Simulation summary

Within r2SCAN, Gd4Ag15In5 (P3m1) is found to have a volumetric mass density of 9.50 g/cm3, an energy above the convex hull of competing phases of 48 meV/atom, a cohesive energy Ec of 3.18 eV/atom and a total density of states (TDOS) at EF of 0.33 per eV per atom.

Within r2SCAN, SrEuSe2 (P-3m1) is found to have a volumetric mass density of 5.42 g/cm3, an energy above the convex hull of competing phases of 108 meV/atom and a cohesive energy Ec of 4.50 eV/atom.

Within r2SCAN, K2PtBiAs (Amm2) is found to have a volumetric mass density of 5.86 g/cm3 and a cohesive energy Ec of 3.03 eV/atom.

In experiments on MnNb2O6 (manganocolumbite, Pbcn), the density is 5.28 g/cm³. Within PBE, MnNb2O6 (R3) is found to have a volumetric mass density of 4.83 g/cm3 and a cohesive energy Ec of 6.43 eV/atom.

KNa2Bi (Fm-3m) was studied in r²SCAN+rVV10, where its volumetric mass density equals 4.10 g/cm3 and its cohesive energy Ec equals 1.96 eV/atom.

Within r²SCAN+rVV10, La2TeO6 (P21/c) (NSP calculation) is found to have a volumetric mass density of 6.14 g/cm3 and a cohesive energy Ec of 5.87 eV/atom.

RbAu2Se2 (C2/m) was studied in r²SCAN+rVV10, where its volumetric mass density equals 7.68 g/cm3, its energy above the convex hull of competing phases equals 94 meV/atom and its cohesive energy Ec equals 3.23 eV/atom.

BaSb2O4 (C2/c) was studied in r²SCAN+rVV10, where its volumetric mass density equals 6.04 g/cm3, its energy above the convex hull of competing phases equals 52 meV/atom and its cohesive energy Ec equals 4.72 eV/atom.

Within PBE, NdTeI (Pmmn) is found to have a volumetric mass density of 4.66 g/cm3.

Within r²SCAN+D4, IrTeBr (Pmmn) is found to have a volumetric mass density of 8.63 g/cm3 and a total density of states (TDOS) at EF of 0.051 per eV per atom.

Within r2SCAN, HfNi4Au (F-43m) is found to have a volumetric mass density of 13.17 g/cm3, an energy above the convex hull of competing phases of -88 meV/atom, a cohesive energy Ec of 5.16 eV/atom and a total density of states (TDOS) at EF of 0.62 per eV per atom.

Within PBE, Ba3Ti3O6(BO3)2 (P-62m) is found to have a volumetric mass density of 4.88 g/cm3, an energy above the convex hull of competing phases of 27 meV/atom and a cohesive energy Ec of 6.52 eV/atom.